r2SCAN+rVV10 predicts that (O2)Pd2(HF)2(HF2)F8 (P-1) has a F 2p orbital occupancy per atom of 5.5 and an occupied F 2p band center relative to the valence band maximum of -2.93 eV.
r2SCAN gives CsSrTaS4 (P21/m) an Eg (r2SCAN, no SOC) of 2.90 eV.
r2SCAN predicts that Sr3Zr2O7 (I4/mmm) has an energy offset between the first and second valence bands of 0.00 eV.
r2SCAN+rVV10 predicts that LiInSn2Cl6 (R3) has a Cl 3p orbital occupancy per atom of 5.5 and an occupied Cl 3p band center relative to the valence band maximum of -3.05 eV.
r2SCAN predicts that ZnGa5Al4 (C2/m) has an optical reflectivity R at 450 nm of 86 %, an optical reflectivity R at 550 nm of 83 %, an optical reflectivity R at 633 nm of 81 % and an optical reflectivity R at 650 nm of 81 %.
r2SCAN predicts that La4Ag3Au (P4/mmm) has a g(EF) of 0.77 per eV per atom.
r2SCAN predicts that CaPd6As4 (P-6m2) has a g(EF) of 0.53 per eV per atom.
r2SCAN predicts that Ti2CoNi9 (P4/mmm) has an unscreened Drude plasma frequency ħω_p of 2.61 eV, a lowest of the three principal unscreened plasma energies of 2.13 eV, a lowest plasmon energy of 11.80 eV, a −ε′/ε″ (633 nm) of 0.14, a solar absorptance of an opaque sample of 34 % and a daylight transmission at 10 nm thickness of 12 %.
r2SCAN predicts that V4ZnC2Sb (P-6m2) has a B0 of 154 GPa.
r2SCAN+rVV10 gives C8H22N8NiO10 (P-1) a stiffness coefficient c11 of 68.4 GPa, a stiffness coefficient c12 of 25.6 GPa, a stiffness coefficient c13 of 24.8 GPa, a stiffness coefficient c22 of 35.4 GPa, a stiffness coefficient c23 of 21.6 GPa and a stiffness coefficient c33 of 47.5 GPa.
r2SCAN predicts that Mg2Ir2Ga (P4/mbm) has a shortest Ir–Ga bond length of 2.44 angstrom and a shortest Mg–Ir bond length of 2.72 angstrom.
r2SCAN predicts that Ti3SnB (P63/mmc) has an atomic volume of 15.6 A^3/atom.
r2SCAN gives La3S5 (P63/mcm) a N_5d(EF) of La in states/(eV·La atom) of 0.009, a N_4f(EF) of La in states/(eV·La atom) of 0.008 and a N_3p(EF) of S in states/(eV·S atom) of 0.085.
r2SCAN predicts that YSc2MgO (P4/mmm) (remark: metallic, and in good metals electrons carry most of the heat) has an electronic part of the thermal conductivity at 300 K derived from the electrical resistivity via the W–F law of 21 W/(m·K), a Pugh's ductility index (B/G) of 1.44, a vl of 6.54 km/s, a transverse acoustic velocity of 3.93 km/s, an average speed of sound of 4.34 km/s, a T_Debye of 480 K and an amorphous limit of the lattice thermal conductivity of 1.1 W/(m·K).
r2SCAN+U predicts that BaFe2Nb2O9 (Fmm2) has an energy above the hull (EAH) of 107 meV per atom and a mass density of 4.80 g cm⁻³.
r2SCAN gives AgPd3S4 (P42/m) an atomic volume of 18.3 A^3/atom.
r2SCAN+rVV10 gives C15H17F2NO (P-1) a shortest C–H bond length of 1.08 angstrom, a shortest C–F bond length of 1.36 angstrom, a smallest carbon–carbon separation d_min of 1.39 angstrom, a shortest C–N bond length of 1.45 angstrom and a shortest C–O bond length of 1.45 angstrom.
r2SCAN+rVV10 gives Cd2PtBr8 (C2/m) an atomic volume of 30.3 A^3/atom.
r2SCAN predicts that Er3Ni6Ga2 (Im-3m) has an interband ε2 at 3 eV of 10 and an interband ε2 at 5 eV of 6.0.
r2SCAN+rVV10 predicts that Tl5AcS4 (C2/m) has a calculated smallest same-k valence-to-conduction gap with SOC of 1.40 eV.
r2SCAN predicts that Sr3MgPt8 (R3m) has a maximum ρλ over the transport axes of 15.8 ×10⁻¹⁶ Ω m².
r2SCAN+rVV10 predicts that Na2BeGeTe4 (I-4) has a conduction-band effective mass of 0.95 m₀.
r2SCAN predicts that MgAg5Zn6 (Immm) has a N_4d(EF) of Ag in states/(eV·Ag atom) of 0.033 and a N_3d(EF) of Zn in states/(eV·Zn atom) of 0.004.
r2SCAN+rVV10 predicts that KCaCdBr5 (C2/c) has an enthalpy of formation of -1.71 eV per atom.
r2SCAN predicts that CaIrAl (Pnma) has a N(EF) with SOC of 0.43 per eV per atom and a SOC-corrected cohesive energy of 4.72 eV per atom.
r2SCAN predicts that Sc2FeRh (P4/mmm) has a maximum ρλ over the transport axes of 12.6 ×10⁻¹⁶ Ω m² and a current spin polarisation P of 12 %.
r2SCAN+rVV10 gives C14H12CdN8S2 (P-1) a stiffness coefficient c11 of 38.1 GPa, a stiffness coefficient c12 of 12.7 GPa, a stiffness coefficient c13 of 17.2 GPa, a stiffness coefficient c22 of 24.5 GPa, a stiffness coefficient c23 of 14.2 GPa and a stiffness coefficient c33 of 20.5 GPa.
r2SCAN predicts that Zn4Ga3 (Immm) has an unscreened Drude plasma frequency ħω_p of 11.25 eV, a lowest of the three principal unscreened plasma energies of 10.92 eV, a lowest plasmon energy of 13.33 eV, a −ε′/ε″ (633 nm) of 1.7, a solar absorptance of an opaque sample of 10 % and a daylight transmission at 10 nm thickness of 10 %.
r2SCAN+rVV10 gives Cs2NaPCl6 (Fm-3m) a conduction-band effective mass of 0.58 m₀.
r2SCAN+rVV10 shifted to the HSE06 gap predicts that Ba5As2OS (Cmc21) has a refractive index along the a axis at 589 nm of 2.87, a refractive index nb at 589 nm of 3.11 and a refractive index n in the crystallographic c direction at λ = 589 nm of 3.04.
r2SCAN shifted to the HSE06 gap gives Cu2HfSeS2 (C2/m) a refractive index nb at 589 nm of 3.20, a refractive index n at 20° from [100] (λ = 589 nm) of 3.20 and a n(589 nm) at 27° from c of 3.49.
r2SCAN gives Ba2NiCuP2 (P-6m2) an absolute value of the nuclear quadrupole coupling constant of nickel of 6.73 MHz, a highest ν_NQR(Ni) of 3.36 MHz, an EFG Vzz (Cu) of 10.5 ×10²¹ V/m², a (Vxx − Vyy)/Vzz at the Cu site of 0.00, an absolute value of the nuclear quadrupole coupling constant of copper of 55.6 MHz and a highest ν_NQR(Cu) of 27.8 MHz.